We ran transition-state theory on HSE06-D3(BJ)//r²SCAN+rVV10 on the reaction O-SiH2I* + H2O → O-SiH2(OH)* + HI (co-reactant's ligand exchange; following O-H* + SiH2I2 → O-SiH2I* + HI; the grafted Si is bonded to one O of the surface) on α-cristobalite SiO2(101) with 4.9 single silanols per nm² (1.63 nm² cell) (remark: r2SCAN+rVV10 missed its lab check on barriers) and found that its log₁₀ of the rate of crossing the barrier from the gas, per free site, in s⁻¹, at p = 1 Torr and T = 100 °C is 1.5, its log₁₀ of the rate of crossing the barrier from the gas, per free site, in s⁻¹, at p = 1 Torr and T = 200 °C is 1.4, its log₁₀ of the rate of crossing the barrier from the gas, per free site, in s⁻¹, at p = 1 Torr and T = 300 °C is 1.3, its log₁₀ of the rate of crossing the barrier from the gas, per free site, in s⁻¹, at p = 1 Torr and T = 400 °C is 1.2, its log10 k$_{ads}$→TS (k in s⁻¹) at 100 °C is 3.8 and its log10 k$_{ads}$→TS (k in s⁻¹) at 200 °C is 5.5.
We ran transition-state theory on ωB97M-V//r²SCAN+rVV10 on the reaction AsH3(g) → AsH2* + H* (dissociative adsorption; AsH2 goes to the Ga atom and H to the As atom) at two bonded surface atoms (bare Ga and bare As) on clean GaAs(110), strained by +3.0% in its plane (1.44 nm² cell) (remark: r2SCAN+rVV10 missed its lab check on barriers) and found that its log₁₀ of the rate of crossing the barrier from the gas, per free site, in s⁻¹, at p = 1 Torr and T = 400 °C is -3.3, its log₁₀ of the rate of crossing the barrier from the gas, per free site, in s⁻¹, at p = 1 Torr and T = 550 °C is -2.2, its log₁₀ of the rate of crossing the barrier from the gas, per free site, in s⁻¹, at p = 1 Torr and T = 700 °C is -1.4, its log10 k$_{ads}$→TS (k in s⁻¹) at 400 °C is 2.2, its log10 k$_{ads}$→TS (k in s⁻¹) at 550 °C is 4.1 and its log10 k$_{ads}$→TS (k in s⁻¹) at 700 °C is 5.4.